PBEsol predicts that TiCo in P-6m2 has a cell parameter a of 2.828 Å, a unit cell dimension c of 3.756 Å, a calculated density of 6.817 g cm⁻³ and a mean nearest-neighbour distance of 2.489 Å.
PBEsol predicts that ordered Hf₀.₅Ti₀.₅N in P4/mmm has a cell parameter a of 3.095 Å, a unit cell dimension c of 4.367 Å, a calculated density of 10.10 g cm⁻³, a mean nearest-neighbour distance of 2.184 Å, a shortest Ti nearest-neighbour distance of 2.184 Å and a longest Ti bond length in the first coordination shell of 2.189 Å.
PBE gives RuIrCo in Imm2 a cell parameter a of 2.676 Å, a b of 3.696 Å, a unit cell dimension c of 7.893 Å, a calculated density of 14.98 g cm⁻³, a mean nearest-neighbour distance of 2.607 Å and a shortest Co nearest-neighbour distance of 2.621 Å.
PBEsol predicts that ordered FeSn₀.₂₅Ge₁.₇₅ in Amm2 (+2% equibiaxial strain in (100)) has a cell parameter a of 4.884 Å, a b of 8.566 Å, a unit cell dimension c of 8.484 Å, a calculated density of 7.958 g cm⁻³, a mean nearest-neighbour distance of 2.518 Å and a shortest Sn nearest-neighbour distance of 2.651 Å.
r2SCAN predicts that ordered Mg₀.₂Zn₀.₈O in C2/m (-1.5% equibiaxial strain in (001)) has a cell parameter a of 9.828 Å, a b of 2.967 Å, a unit cell dimension c of 7.402 Å, a calculated density of 6.402 g cm⁻³, a mean nearest-neighbour distance of 2.095 Å and a shortest Zn nearest-neighbour distance of 2.101 Å.
PBEsol gives ZrSnO4 in Cmmm (-2% biaxial strain in the (010) plane) a cell parameter a of 6.665 Å, a b of 6.913 Å, a unit cell dimension c of 3.148 Å, a calculated density of 6.274 g cm⁻³, a mean nearest-neighbour distance of 2.043 Å and a shortest Sn nearest-neighbour distance of 2.022 Å.
r²SCAN+D3(BJ) gives Bi₂Lu₂AsCl in P3m1 a cell parameter a of 3.858 Å, a unit cell dimension c of 26.19 Å, a calculated density of 8.639 g cm⁻³, a mean nearest-neighbour distance of 2.929 Å, a shortest Bi nearest-neighbour distance of 2.824 Å and a longest Bi bond length in the first coordination shell of 3.858 Å.
PBE+U predicts that MnBi₂ZnO₆ in R3 has a cell parameter a of 5.610 Å and a unit cell dimension c of 13.89 Å.
r2SCAN predicts that a sheet of W2SSe3 (+2% uniaxial strain in its plane, at right angles to a shortest lattice vector) has a cell parameter a of 3.269 Å, a b of 5.794 Å, a mean nearest-neighbour distance of 2.476 Å, a thickness t measured between outermost atomic centres of 3.360 Å, a shortest S nearest-neighbour distance of 2.416 Å and a longest S bond length in the first coordination shell of 2.423 Å.
r2SCAN predicts that Ti4CoAlN2 in P-6m2 (-1.5% uniaxial strain along [0001]) has a cell parameter a of 2.962 Å, a unit cell dimension c of 12.86 Å, a calculated density of 5.189 g cm⁻³, a mean nearest-neighbour distance of 2.223 Å, a shortest Ti nearest-neighbour distance of 2.071 Å and a longest Ti bond length in the first coordination shell of 2.097 Å.
PBE predicts that Pb2CGe in P63mc (+2.4% uniaxial strain along [1-100]) has a cell parameter a of 4.174 Å, a unit cell dimension c of 14.11 Å, a calculated density of 7.920 g cm⁻³, a mean nearest-neighbour distance of 2.462 Å, a shortest C nearest-neighbour distance of 2.342 Å and a longest C bond length in the first coordination shell of 2.496 Å.
r2SCAN predicts that ordered Ge₀.₅Si₀.₅O₂ in P2₁/c (uniaxially strained by +1.5% along [001]) has a cell parameter a of 5.125 Å, a b of 4.279 Å, a unit cell dimension c of 5.182 Å, a calculated density of 5.298 g cm⁻³, a mean nearest-neighbour distance of 1.786 Å and a shortest Ge nearest-neighbour distance of 1.865 Å.
r2SCAN gives Zn₂Cd₃Mg₃O₈ in Pmm2 a cell parameter a of 3.103 Å, a b of 8.882 Å, a unit cell dimension c of 6.344 Å, a calculated density of 6.352 g cm⁻³, a mean nearest-neighbour distance of 2.125 Å and a shortest Mg nearest-neighbour distance of 2.078 Å.
r2SCAN predicts that Ti₃SrBa₂O₉ in Cmmm (uniaxially strained by -2.4% along [100]) has a cell parameter a of 5.483 Å, a b of 16.91 Å, a unit cell dimension c of 3.997 Å, a calculated density of 5.823 g cm⁻³, a mean nearest-neighbour distance of 2.125 Å and a shortest Ba nearest-neighbour distance of 2.742 Å.
r2SCAN gives Ge7Si in Cmm2 (+2% biaxial strain in the (001) plane) a cell parameter a of 8.101 Å, a b of 13.39 Å, a unit cell dimension c of 6.827 Å, a calculated density of 4.812 g cm⁻³, a mean nearest-neighbour distance of 2.438 Å and a shortest Ge nearest-neighbour distance of 2.404 Å.
r2SCAN gives Mo₅W in C2/m a cell parameter a of 9.467 Å, a b of 4.469 Å, a unit cell dimension c of 5.467 Å, a calculated density of 11.67 g cm⁻³, a mean nearest-neighbour distance of 2.732 Å and a conventional-cell β of 125.2 deg.